{"formula": "rutile (O2Ti)", "case": "point defect Ga_Ti, total magnetic moment 1 μB for q = 0 and 0 μB for q = -1", "xc": "HISS + one-dimensional multiphonon theory with HSE06 coupling", "remark": "depends on the cell's size; the host also self-traps holes; from an extrapolated curve; other routes probably dominate; such values missed their lab check badly, and real capture can be far faster", "direct multiphonon capture cross-section at 300 K (hole capture at charge -1) [cm²]": 6.1e-15}
{"formula": "GaN", "case": "(P_N + Ga_i) complex, spin-polarized, total moment 0 μB at charge state +3 and 1 μB at charge state +2, not the lowest-energy structure but a metastable one at charge state +2", "xc": "HISS + one-dimensional multiphonon theory with HSE06 coupling", "remark": "one charge is never the lowest (negative U); from an extrapolated curve; depends on where the coupling is taken; such values missed their lab check badly, and real capture can be far faster", "direct multiphonon capture cross-section at 300 K (electron capture at charge +3) [cm²]": 3.7e-14}
{"formula": "HfO4Si", "sg": "I41/amd, no. 141", "case": "point defect Ge_Hf, total magnetic moment 0 μB for q = 0 and 1 μB for q = -1", "xc": "HSE06 + one-dimensional multiphonon theory", "remark": "one charge is never the lowest (negative U); from an extrapolated curve; such values missed their lab check badly, and real capture can be far faster", "direct multiphonon capture cross-section at 300 K (electron capture at charge 0) [cm²]": 2.7e-18, "direct multiphonon capture cross-section at 150 K (electron capture at charge 0) [cm²]": 7.2e-19, "direct multiphonon capture cross-section at 450 K (electron capture at charge 0) [cm²]": 8.9e-18, "direct multiphonon capture coefficient at 300 K (electron capture at charge 0) [cm³/s]": 1.3e-11, "activation energy of the capture cross-section near 300 K (electron capture at charge 0) [eV]": 0.07}
{"formula": "4H-SiC", "sg": "P63mc", "case": "Ge on Si's site next to a vacancy of Si, on the hexagonal site of Si and the hexagonal site of Si, net spin 3 μB at charge -1 and 2 μB at charge -2, in a metastable form at charge -2", "xc": "r2SCAN + one-dimensional multiphonon theory with HSE06 coupling", "remark": "the spin is unsure; the pair isn't bound at some charges; from an extrapolated curve; such values missed their lab check badly, and real capture can be far faster", "direct multiphonon capture cross-section at 300 K (electron capture at charge -1) [cm²]": 3.9e-18}
{"formula": "Si", "case": "(Al_Si + Pt_Si) complex, total magnetic moment 0 μB for q = +1 and 1 μB for q = 0", "xc": "r2SCAN + one-dimensional multiphonon theory with HSE06 coupling", "remark": "such values missed their lab check badly, and real capture can be far faster", "direct multiphonon capture cross-section at 300 K (hole capture at charge 0) [cm²]": 1.7e-14}
{"formula": "C-type O3Y2", "case": "point defect Ni_Y, Y site type: 6 × O at mean 2.28 Å, spin polarization 1 μB at q = +2 and 0 μB at q = +1, metastable minimum used for q = +2", "xc": "HSE06 + one-dimensional multiphonon theory", "remark": "the same atoms are lower as another defect; the host also self-traps holes; such values missed their lab check badly, and real capture can be far faster", "direct multiphonon capture cross-section at 300 K (hole capture at charge +1) [cm²]": 7.9e-21, "direct multiphonon capture cross-section at 150 K (hole capture at charge +1) [cm²]": 3.2e-23, "direct multiphonon capture cross-section at 450 K (hole capture at charge +1) [cm²]": 1e-19, "direct multiphonon capture coefficient at 300 K (hole capture at charge +1) [cm³/s]": 5.4e-14, "activation energy of the capture cross-section near 300 K (hole capture at charge +1) [eV]": 0.18}
{"formula": "beta-N4Si3", "case": "(Si_N + H_i) complex, N site with 3 Si ligands, mean bond length 1.74 Å, net spin moment 1 μB when the charge is +1 and 0 μB when it is 0", "xc": "HISS + one-dimensional multiphonon theory with HSE06 coupling", "remark": "one charge is never the lowest (negative U); from an extrapolated curve; such values missed their lab check badly, and real capture can be far faster", "direct multiphonon capture cross-section at 300 K (hole capture at charge 0) [cm²]": 3.6e-16}